DFT results

Compound & Method & Remark & Result \\
\hline
Pnnm PtGe2(010) on I4mm BaSrTi2O6(110) [perovskite (100)] & r²SCAN+rVV10 with HSE06 band edges & this method failed a lab check: a barrier's change between two metals on one substrate & electron barrier height 0.13 eV; hole barrier height 3.17 eV \\
GaP (110) (F4̄3m) covered by Ti₃InN (100) (Pm3̄m) & r²SCAN+rVV10 with HSE06 band edges & this method failed a lab check: a barrier's change between two metals on one substrate & electron barrier height 1.27 eV; hole barrier height 0.94 eV \\
interface between NbAl₃ and GaN (101̄0) & r²SCAN with HSE06 band edges & this method failed its lab check & electron barrier height 0.85 eV; hole barrier height 2.31 eV \\
Os (0001)/Sn-terminated CaSnO₃ (010) (orthorhombic perovskite type) stack & r²SCAN+rVV10 with HSE06 band edges & - & electron barrier height 1.60 eV \\
SnSb₂Te₄ (0001) (R3̄m) covered by TiSi (001) (Pnma) & r²SCAN+rVV10 with HSE06 band edges & this method failed a lab check: a barrier's change between two metals on one substrate & electron barrier height -0.26 eV; hole barrier height 0.48 eV \\
interface between PdPb₂ and AlGaN₂ (0001̄) & r²SCAN with HSE06 band edges & this method failed its lab check & electron barrier height 2.96 eV; hole barrier height 1.22 eV \\
monolayer WSSe (S side down) in contact with NiAl (110) & r²SCAN+rVV10 with HSE06 band edges & this method failed a lab check: a barrier's change between two contacts, against spectra & electron barrier height 0.562 eV; hole barrier height 1.368 eV \\
Ge (100) (Fd3̄m) covered by ScAs (100) (Fm3̄m) & r²SCAN+rVV10 with HSE06 band edges & this method failed a lab check: a barrier's change between two metals on one substrate & electron barrier height 0.80 eV; hole barrier height -0.13 eV \\